Mg<sub>6</sub>Te<sub>5</sub>Se (space group No. 157) by PET-OMat-S (machine-learned potential) -> c<sub>44</sub> 11.37 GPa, highest Gamma-point phonon wavenumber of the calculated cell 269.3 cm^-1, Poisson's ratio (Hill) 0.343, polycrystalline longitudinal sound velocity 3.868 km s⁻¹, polycrystalline transverse sound velocity 1.892 km s⁻¹, θ<sub>D</sub> from elastic constants 197.0 K
ordered Hf<sub>0.5</sub>Zr<sub>0.5</sub>N (space group No. 123) by PET-MAD-S 1.6 (machine-learned potential) -> c<sub>44</sub> 91.75 GPa, Poisson's ratio (Hill) 0.253, polycrystalline longitudinal sound velocity 6.131 km s⁻¹, polycrystalline transverse sound velocity 3.526 km s⁻¹, θ<sub>D</sub> from elastic constants 510.7 K
ordered MgS<sub>0.8</sub>Te<sub>0.2</sub> (space group No. 166) by MACE-MPA-0 (machine-learned potential) -> c<sub>44</sub> 39.39 GPa
RuMgO<sub>3</sub> (space group No. 161) by MACE-MPA-0 (machine-learned potential) -> c<sub>44</sub> 80.39 GPa, highest Gamma-point phonon wavenumber of the calculated cell 548.3 cm^-1
Ni2MnFe (space group P4/mmm) by MEAM (force field) (remark: doubtful: it relaxed to a cell whose proportions differ from the given one's by over 8%) -> c<sub>44</sub> 73.41 GPa, Poisson's ratio (Hill) 0.327, polycrystalline longitudinal sound velocity 5.622 km s⁻¹, polycrystalline transverse sound velocity 2.853 km s⁻¹, θ<sub>D</sub> from elastic constants 420.6 K
MnCdTe<sub>2</sub> (space group No. 149) by SevenNet-l3i5 (machine-learned potential) (remark: not the ground state) -> c<sub>44</sub> 7.34 GPa
In<sub>3</sub>Ag<sub>2</sub> (space group No. 164) by MACE-MPA-0 (machine-learned potential) -> c<sub>44</sub> 8.75 GPa
Cd2Hg2SeTe3 (space group P3m1) by DFT-PBEsol (remark: doubtful) -> c<sub>44</sub> 11.12 GPa, Poisson's ratio (Hill) 0.370, polycrystalline longitudinal sound velocity 2.931 km s⁻¹, polycrystalline transverse sound velocity 1.332 km s⁻¹, θ<sub>D</sub> from elastic constants 139.2 K
Cu<sub>2</sub>Co<sub>8</sub>TaTi (space group No. 160) by MACE-MPA-0 (machine-learned potential) -> c<sub>44</sub> 73.35 GPa, Poisson's ratio (Hill) 0.330
In2Te5 (space group I4/m) by PET-MAD-S 1.6 (machine-learned potential) -> c<sub>44</sub> 9.73 GPa, highest Gamma-point phonon wavenumber of the calculated cell 187.4 cm^-1, Poisson's ratio (Hill) 0.198, polycrystalline longitudinal sound velocity 2.399 km s⁻¹, polycrystalline transverse sound velocity 1.472 km s⁻¹, θ<sub>D</sub> from elastic constants 146.3 K
Cs2SBr3I3 (space group R3m) by SevenNet-l3i5+D3(BJ) (machine-learned potential) -> c<sub>44</sub> 2.64 GPa, highest Gamma-point phonon wavenumber of the calculated cell 230.9 cm^-1
BiAg<sub>3</sub>Se<sub>3</sub> (space group No. 161) by PET-OMAD-S+D3(BJ) (machine-learned potential) -> c<sub>44</sub> 24.11 GPa, highest Gamma-point phonon wavenumber of the calculated cell 210.0 cm^-1
MoTiN (space group No. 119) by PET-MAD-S 1.6 (machine-learned potential) -> c<sub>44</sub> 100.0 GPa
Al<sub>2</sub>Mo<sub>3</sub>Ta<sub>3</sub>C<sub>4</sub> (space group No. 156) by MACE-MPA-0 (machine-learned potential) -> c<sub>44</sub> 134.3 GPa
h-tungstia (space group No. 191) by DFT-PBE -> c<sub>44</sub> 59.96 GPa, Poisson's ratio (Hill) 0.236, polycrystalline longitudinal sound velocity 7.226 km s⁻¹, polycrystalline transverse sound velocity 4.247 km s⁻¹, θ<sub>D</sub> from elastic constants 564.6 K [measured: WO3 (phase not stated): Debye temperature 380 K (1 to 55 K, calorimetric, heat capacity)]
corundum-type diindium trisulfide by DFT (LDA) -> c<sub>44</sub> 20.97 GPa, Poisson's ratio (Hill) 0.361, polycrystalline longitudinal sound velocity 4.905 km s⁻¹, polycrystalline transverse sound velocity 2.286 km s⁻¹, θ<sub>D</sub> from elastic constants 275.5 K
Pt2GeSi (space group P4mm) by MACE-MPA-0 (machine-learned potential) -> c<sub>44</sub> 50.92 GPa, Poisson's ratio (Hill) 0.352, polycrystalline longitudinal sound velocity 4.392 km s⁻¹, polycrystalline transverse sound velocity 2.100 km s⁻¹, θ<sub>D</sub> from elastic constants 283.3 K
ordered CdS<sub>0.5</sub>Te<sub>0.5</sub> (space group No. 115) by DFT-PBEsol -> c<sub>44</sub> 19.99 GPa, Poisson's ratio (Hill) 0.363, polycrystalline longitudinal sound velocity 3.584 km s⁻¹, polycrystalline transverse sound velocity 1.660 km s⁻¹, θ<sub>D</sub> from elastic constants 180.7 K
In<sub>4</sub>CuAg (space group No. 97) by MACE-MPA-0 (machine-learned potential) -> c<sub>44</sub> 8.38 GPa
Ga5PAs4 (space group R3m) by PET-MAD-S 1.6 (machine-learned potential) -> c<sub>44</sub> 36.97 GPa, Poisson's ratio (Hill) 0.236, hardness (Vickers, empirical estimate) 6.339 GPa, polycrystalline longitudinal sound velocity 4.900 km s⁻¹, polycrystalline transverse sound velocity 2.880 km s⁻¹, θ<sub>D</sub> from elastic constants 337.7 K
MgPbSeTe (space group R3m) by PET-MAD-S 1.6 (machine-learned potential) -> c<sub>44</sub> 26.47 GPa, Poisson's ratio (Hill) 0.280, polycrystalline longitudinal sound velocity 3.456 km s⁻¹, polycrystalline transverse sound velocity 1.909 km s⁻¹, θ<sub>D</sub> from elastic constants 209.2 K
GaInNSb (space group No. 156) by MACE-MPA-0 (machine-learned potential) -> c<sub>44</sub> 20.14 GPa
Cd3Hg2ZnTe6 (space group P3m1) by PET-OMat-S (machine-learned potential) -> c<sub>44</sub> 12.05 GPa
Mo4S3Se2Te3 (space group P3m1) by PBE+D3(BJ) (remark: doubtful) -> c<sub>44</sub> 24.41 GPa, Poisson's ratio (Hill) 0.237
ordered In<sub>0.2</sub>Ga<sub>0.4</sub>Al<sub>0.4</sub>As (space group No. 160) by PET-OMat-S (machine-learned potential) -> c<sub>44</sub> 30.76 GPa
AlWN<sub>2</sub> (space group No. 156) by MACE-MPA-0 (machine-learned potential) -> c<sub>44</sub> 71.91 GPa, Poisson's ratio (Hill) 0.355, polycrystalline longitudinal sound velocity 6.065 km s⁻¹, polycrystalline transverse sound velocity 2.873 km s⁻¹, θ<sub>D</sub> from elastic constants 430.8 K
ordered Mg<sub>0.4</sub>Cd<sub>0.2</sub>Zn<sub>0.4</sub>S (space group No. 160) by PET-OMat-S (machine-learned potential) -> c<sub>44</sub> 19.44 GPa
LaB<sub>5</sub>C (space group No. 99) by PET-MAD-S 1.6 (machine-learned potential) -> c<sub>44</sub> 86.66 GPa
AlInO<sub>3</sub> (space group No. 155) by MACE-MPA-0 (machine-learned potential) -> c<sub>44</sub> 79.93 GPa, highest Gamma-point phonon wavenumber of the calculated cell 654.6 cm^-1, Poisson's ratio (Hill) 0.299, polycrystalline longitudinal sound velocity 7.199 km s⁻¹, polycrystalline transverse sound velocity 3.855 km s⁻¹, θ<sub>D</sub> from elastic constants 579.1 K
ordered Mg<sub>0.5</sub>Zn<sub>0.5</sub>Sn<sub>0.5</sub>Ge<sub>0.5</sub>O<sub>3</sub> (space group No. 146) by MACE-MPA-0 (machine-learned potential) -> c<sub>44</sub> 36.70 GPa, highest Gamma-point phonon wavenumber of the calculated cell 618.5 cm^-1, ΔE<sub>mix</sub> vs. R3 MgZnSn<sub>2</sub>O<sub>6</sub> and R3 MgZnGe<sub>2</sub>O<sub>6</sub> 12.65 meV/atom, Poisson's ratio (Hill) 0.309, polycrystalline longitudinal sound velocity 6.018 km s⁻¹, polycrystalline transverse sound velocity 3.161 km s⁻¹
ordered Hf<sub>0.5</sub>Zr<sub>0.5</sub>RuSb (space group No. 160) by PET-OMAD-S (machine-learned potential) -> c<sub>44</sub> 27.43 GPa, Poisson's ratio (Hill) 0.411, polycrystalline longitudinal sound velocity 4.197 km s⁻¹, polycrystalline transverse sound velocity 1.633 km s⁻¹, θ<sub>D</sub> from elastic constants 201.9 K
MoO3 (space group P4/nmm) by CHGNet 0.3.0 (machine-learned potential) -> c<sub>44</sub> 24.62 GPa, highest Gamma-point phonon wavenumber of the calculated cell 902.6 cm^-1, Poisson's ratio (Hill) 0.283, polycrystalline longitudinal sound velocity 6.330 km s⁻¹, polycrystalline transverse sound velocity 3.480 km s⁻¹, θ<sub>D</sub> from elastic constants 468.5 K [measured: MoO3 (Pnma): Debye temperature 340 K (calorimetric, specific heat)]